{"formula": "cesium bismuth bromide", "sg": "P-3m1", "xc": "r2SCAN+rVV10", "mass density [g/cc]": 4.82, "crystal binding energy relative to isolated atoms [eV per atom]": 2.91, "measured": "density 4.65 g/cm³"}
{"formula": "Sr3BiN", "sg": "Pm-3m", "xc": "r2SCAN", "bulk modulus B_0 [GPa]": 48}